Task: estimate the rev-vdW-DF2 result for the loss of one H atom from adsorbed CH$_{2}$CC to the Al/Ir-terminated IrAl(110) surface, leaving CHCC* and H* (remark: this method missed its lab check).
Answer: activation energy from the adsorbed reactant 1.22 eV

Task: estimate the rev-vdW-DF2 result for the loss of one H atom from adsorbed (CH$_{3}$)$_{3}$CNH$_{2}$ to the N/Ti-terminated TiN(100) surface, leaving (CH$_{3}$)$_{3}$CNH* and H* (remark: this method missed its lab check).
Answer: activation energy from the adsorbed reactant 1.05 eV and E$_{TS}$ − E(gas-phase reactant) -0.01 eV